{"compound": "WCoCuAl", "space_group": "P4mm", "system": "(110) surface, 3.9 Å film", "method": "LDA", "remark": "doubtful: it includes the strain energy of another functional's geometry", "γ_surf [J/m^2]": 2.41}
{"compound": "Pt2NiCuAl4", "space_group": "C2, #5", "system": "lead dopant on a platinum site (Pb_{Pt}) (next to 8 Al, 2 Cu, 1 Ni and 3 Pt), 1/8 substitution", "method": "LDA", "electronic DOS in a window of about ±0.4 eV centered on the Fermi energy [states/eV per atom]": 0.330}